According to PBEsol (partly with r2SCAN force constants) + 3- and 4-phonon and isotope scattering, zinc-blende InP in F-43m (remark: not checked against measurements) has an average phonon scattering rate at 0.5 THz and 300 K of 1.5 ns⁻¹, an average phonon scattering rate at 1 THz and 300 K of 4.6 ns⁻¹, an average phonon scattering rate at 1.5 THz and 300 K of 9.6 ns⁻¹, an average phonon scattering rate at 2 THz and 300 K of 27 ns⁻¹ and an average phonon scattering rate at 3 THz and 300 K of 44 ns⁻¹.

According to PBEsol (partly with r2SCAN force constants) + 3- and 4-phonon and isotope scattering, monoclinic ZrO2 in P21/c (remark: not checked against measurements; the host's anharmonic force constants fit less well than usual) has an average phonon scattering rate at 1.5 THz and 300 K of 54 ns⁻¹, an average phonon scattering rate at 2 THz and 300 K of 86 ns⁻¹, an average phonon scattering rate at 3 THz and 300 K of 170 ns⁻¹, an average phonon scattering rate at 4 THz and 300 K of 270 ns⁻¹, an average phonon scattering rate at 6 THz and 300 K of 480 ns⁻¹ and an average phonon scattering rate at 8 THz and 300 K of 710 ns⁻¹.